1. amorphous indium gallium zinc oxide with an atomic ratio of In:Ga:Zn = 5:1:3, O atom (bonded to 3 In and 1 Zn; 3.20 Å from the defect) at interstitial H (charge -1; as H on metal; nearest metals In at 2.0 Å, In at 2.0 Å, Zn at 2.6 Å, Zn at 3.0 Å and Ga at 3.2 Å): LAK on r²SCAN geometries (remark: such values missed their lab check; a learned potential made the glass; usually not the lowest form at this charge) oxygen-17 quadrupolar coupling C_Q -1.41 MHz